First-principles data

formula & space group & theory & reflection dip wavelength λ$_{dip}$ [nm] & dip reflectance [%] \\
\hline
ZnCaGe$_{2}$ & P2$_{1}$/m & r2SCAN & 540 & 46 \\
GaGe$_{2}$LaPd & I-4m2, tetragonal & r2SCAN & 670 & 54 \\
IrTi & Amm2 & r2SCAN & 500 & 52 \\
Ti9O2N4 & P-3c1 & r2SCAN & 470 & 46 \\
ordered CaNi$_{2}$As$_{0.5}$P$_{1.5}$ & P$\bar{4}$m2 & r2SCAN & 430 & 30 \\
Y3RhAu2Zn3 & P-62m & r2SCAN & 550 & 46 \\
Au$_{2}$NiMg$_{4}$ & R$\bar{3}$m & r2SCAN & 550 & 59 \\
Ir$_{2}$RhMg$_{6}$ & P$\bar{3}$m1 & r2SCAN & 410 & 43 \\
BiAgMg$_{3}$ & P2$_{1}$/m & r2SCAN & 700 & 60 \\
GaIrNiCo & F$\bar{4}$3m & r2SCAN & 470 & 41 \\
SrCuAgGe2 & I-4m2 & r2SCAN & 640 & 33 \\
Mg$_{2}$LaCa & P4/mmm & r2SCAN & 540 & 55 \\
IrLaI & P$\bar{3}$m1 & r²SCAN+rVV10 & 480 & 36 \\
Al$_{5}$CuPdBa & Imm2 & r2SCAN & 720 & 53 \\
BaCoGa3 & Pm-3m & r2SCAN & 740 & 45 \\
Al$_{8}$Sc$_{3}$Y & P3m1 & r2SCAN & 430 & 54 \\
ZnIn2 & Fm-3m & r2SCAN & 410 & 73 \\
LaRhSi & Pnma & r2SCAN & 640 & 44 \\
InZnAu$_{4}$Sc$_{2}$ & R$\bar{3}$m & r2SCAN & 440 & 43 \\
In$_{6}$PtY & P4/mmm & r2SCAN & 690 & 61 \\
TiYGe$_{3}$ & P6$_{3}$/mmc & r2SCAN & 600 & 48 \\
AgPtHf$_{4}$ & P4/mmm & r2SCAN & 460 & 48 \\
RhCoTi$_{2}$ & P4/mmm & r2SCAN & 720 & 45 \\
Ag$_{4}$Se & I4/m & r2SCAN & 540 & 43 \\
Zn$_{3}$Zr$_{3}$Hf$_{2}$ & Immm & r2SCAN & 390 & 51 \\
LaNbB4 & P6/mmm & r2SCAN & 530 & 53 \\
LaPtAu & C2/m & r2SCAN & 620 & 42 \\
Sn$_{3}$IrLa$_{3}$Ge$_{2}$ & P$\bar{6}$2m & r2SCAN & 630 & 47 \\
AlIn$_{2}$RhSc$_{3}$Ge$_{2}$ & Amm2 & r2SCAN & 650 & 47 \\
NbAs & P$\bar{6}$m2 & r2SCAN & 460 & 44 \\
Al$_{2}$Y$_{6}$CO & Fm$\bar{3}$m & r2SCAN & 520 & 49 \\
ZrTi3C2Sb2 & P3m1 & r2SCAN & 480 & 40 \\